Simulation summary

crystal & system & functional & remark & solute segregation energy to the energetically preferred site from a substitutional site in bulk RuAl (negative if bound) [eV] \\
\hline
RuAl (CsCl prototype), Σ5 (210)[001] symmetric tilt GB, Co on Ru site & solute concentration at the boundary of 1 atom/1.19 nm² & RPBE & not checked against measurements & 0.04 \\